DFT results

crystal; symmetry; method; result
cesium sodium osmium oxide (Cs3NaOs2O9); #194; r2SCAN; "electron DOS effective mass 10 m_e; N_C (300 K) 8.5e+20 cm⁻³; E(next same-spin CB) − E(lowest CB) 0.00 eV; hole effective mass m_p* 10 m_e; density of states effective mass of holes 9.8 m_e; effective density of states for holes at T = 300 K 7.7e+20 cm⁻³"
cesium titanium iodide (CsTiI3); #15; r2SCAN+U+rVV10; "electron DOS effective mass 4.7 m_e; N_C (300 K) 2.6e+20 cm⁻³; E(next same-spin CB) − E(lowest CB) 0.00 eV; hole effective mass m_p* 5.1 m_e; density of states effective mass of holes 7.7 m_e; effective density of states for holes at T = 300 K 5.3e+20 cm⁻³"
barium titanium fluoride (BaTiF6); #225; r2SCAN; "electron DOS effective mass 26 m_e; N_C (300 K) 3.3e+21 cm⁻³; ΔE to next CB 0.00 eV; hole effective mass m_p* 14 m_e; density of states effective mass of holes 37 m_e; effective density of states for holes at T = 300 K 5.7e+21 cm⁻³"
thallium molybdenum fluoride (TlMoF6); #12; r2SCAN+U; "electron DOS effective mass 14 m_e; N_C (300 K) 1.3e+21 cm⁻³; E(next same-spin CB) − E(lowest CB) 0.01 eV; exchange splitting between the conduction band minima of the two spin channels 0.54 eV; hole effective mass m_p* 4.0 m_e; density of states effective mass of holes 5.1 m_e"